Calculated properties

Formula, Space group, Theory, Calculated electronic band gap [eV]
Mg5P8, C2/m, DFT-HSE06, 1.16
C3H7N2O4PS, P2_1/c, DFT-HSE06, 4.76